Simulation summary

Within r²SCAN+rVV10, CrSb₃S₈ [#166] is found to have a net magnetization of 0.2 Bohr magnetons per atom. Within r²SCAN, a thin film exposing the (111) face of Mn₈N (≈8 Å thick, Mn → Ni substitution at the outermost Mn sites) is found to have a net magnetization of 1.7 Bohr magnetons per atom. The (110) surface of Co2Cu5 [I4/mmm] (8.8 Å film) was studied in GGA-PBEsol, where its net magnetization equals 0.5 Bohr magnetons per atom. ReRb₂Br₆ [#225] was studied in r²SCAN+SOC (remark: not the ground state), where its net magnetization equals 0.3 Bohr magnetons per atom.